DFT results

At the ωB97X-D3(BJ) level, gaseous SiCl2(OMe)⁺ (singlet, cation of: dichloro(methoxo)silicon) shows a zero point energy (ZPE) of 1.293 eV, a lowest vibrational frequency in the harmonic approximation of 82 cm^-1 and a largest harmonic wavenumber of 3222 cm^-1.
At the ωB97X-D3(BJ) level, gaseous GeF4(PMe3)⁻ (doublet, in loosely held pieces, anion of: tetrafluoro(trimethylphosphine)germanium) shows a zero point energy (ZPE) of 3.325 eV.
According to ωB97X-D3(BJ), gaseous RuOBr (name: bromooxoruthenium) (remark: a ground state's spin is unsure) has a zero point energy (ZPE) of 0.090 eV.
At the ωB97X-D3(BJ) level, gaseous MoOF⁻ (triplet, anion of: fluorooxomolybdenum) shows a zero point energy (ZPE) of 0.106 eV.
According to ωB97X-D3(BJ), gaseous Nb(SiH3)Cl4⁻ (doublet, anion of: tetrachloro(silyl)niobium) has a zero point energy (ZPE) of 0.791 eV.
According to ωB97X-D3(BJ), gaseous SnH2(SiH3)⁻ (singlet, anion of: dihydrido(silyl)tin) has a zero point energy (ZPE) of 0.958 eV, a lowest vibrational frequency in the harmonic approximation of 135 cm^-1 and a largest harmonic wavenumber of 2112 cm^-1.
According to ωB97X-D3(BJ), gaseous SiEtCl2 (name: dichloro(ethyl)silicon) has a zero point energy (ZPE) of 1.898 eV.
According to ωB97X-D3(BJ), gaseous GeCl⁻ (triplet, anion of: chlorogermylidyne radical) has a zero point energy (ZPE) of 0.018 eV and an ω<sub>harm</sub> of 289 cm^-1.
According to ωB97X-D3(BJ), gaseous CuF(dmap)⁻ (singlet, anion of: (1-dimethylamino-2-propoxo)fluorocopper) has a zero point energy (ZPE) of 4.683 eV.
At the ωB97X-D3(BJ) level, gaseous GeMe(OH)⁺ (doublet, cation of: hydroxo(methyl)germanium) shows a zero point energy (ZPE) of 1.338 eV, a lowest vibrational frequency in the harmonic approximation of 39 cm^-1 and a largest harmonic wavenumber of 3826 cm^-1.
At the ωB97X-D3(BJ) level, gaseous ZrBr4⁻ (doublet, anion of: zirconium tetrabromide) shows a zero point energy (ZPE) of 0.080 eV, a lowest vibrational frequency in the harmonic approximation of 32 cm^-1 and a largest harmonic wavenumber of 280 cm^-1.
According to ωB97X-D3(BJ), gaseous GaMe2(OH) (name: hydroxodimethylgallium) has a zero point energy (ZPE) of 2.327 eV.